amorphous In-Ga-Zn oxide (In:Ga:Zn = 2:1:2), O atom (neighbours Ga at 1.95 Å (which has 4 O), Zn at 2.09 Å (4 O), In at 2.13 Å (5 O), In at 2.28 Å (6 O); 2.47 Å from the defect) at an O vacancy (charge +2; the missing O was bonded to 3 In; nearest metals In at 2.2 Å, In at 2.9 Å, In at 3.0 Å, Zn at 3.1 Å and Ga at 3.6 Å) by r2SCAN (remark: such values missed their lab check; a learned potential made the glass) => ¹⁷O C_Q 2.46 MHz, quadrupole asymmetry parameter η 0.87
amorphous Ga2O3 (a-Ga2O3), Ga atom (bonded to 4 O; 3.06 Å from the defect) at an O vacancy holding one H (charge +1; as H on metal; the missing O was bonded to 3 Ga; nearest metals Ga at 1.7 Å, Ga at 1.9 Å, Ga at 2.5 Å, Ga at 3.1 Å and Ga at 3.5 Å) by LAK on r2SCAN geometries (remark: such values missed their lab check; a learned potential made the glass) => ⁷¹Ga NMR quadrupolar coupling parameter C_Q 27.5 MHz
bare ruthenium(0001), reaction HfCp(NMe2)3 → C11H22HfN3* + H* (by C-H scission; HfCp(NMe2)3 = (cyclopentadienyl)tris(dimethylamido)hafnium) at a full inhibitor layer of diethyl sulfide (bound by Et2S → C2H5S* + C2H5*; 2.5 per nm²), surface cell area 1.57 nm², p = 10 Pa by transition-state theory on rev-vdW-DF2//r2SCAN+rVV10 (remark: not checked against measurements; an unconfirmed saddle; the inhibitors move aside, over an unknown barrier; with estimated vibrations) => Arrhenius activation energy at 250 °C, relative to the adsorbed state 1.10 eV, log10(k/s⁻¹) from the adsorbed state at 250 °C -2.2, base-10 logarithm of the reverse rate coefficient in s⁻¹ at 250 °C 11.3, lg of the reactive collision probability at the surface at 250 °C -15.0
hydrogenated amorphous silicon carbonitride (SiCN:H) with 39% H (modelled as Si36N22C28H54), reaction Si-N + NH3 → Si-NH2 + H-N of one molecule with one Si-N bond, at one 1.72 Å bond picked as typical, with the attacked Si bonded to 2 N and 2 C, and the leaving N to 3 Si at angles of 113° and 121° to the bond by r2SCAN+rVV10 (remark: barely checked against measurements; the glass is a bond-switching model; probably about 0.2 eV too low, to judge by coupled cluster on molecules; the attacked bond doesn't fully break; a higher saddle may lie on the way) => ΔE‡ (relative to the separated gas molecule and glass) 2.15 eV, activation barrier ΔE‡ referenced to the molecule's most stable precursor state at the bond 2.57 eV